DFT results

PBEsol on HSE06 geometries run on monoclinic ZrO2 in P21/c, Cl on O's site next to Hf on Zr's site, charge 0, spin 1/2, on the O site with 3 Zr at a mean 2.09 Å, about C1 symmetry, nucleus: Zr with 6 O at 2.10 to 2.27 Å and 1 Cl at 2.44 Å, with the most spin (remark: not checked against measurements) finished: quadrupole coupling eQVzz/h of ⁹¹Zr = -22.1 MHz
DD-PBE0 on HSE06 geometries run on HfZrO4 in Pc, Si on Hf's site next to W on Hf's site, polar orthorhombic phase, Hf and Zr in alternate (001) planes, charge -1, spin 3/2, about C1 symmetry, nucleus: Zr with 7 O at 2.05 to 2.28 Å, 3.42 Å from the atom with the most spin (remark: not checked against measurements) finished: quadrupole coupling eQVzz/h of ⁹¹Zr = 14.2 MHz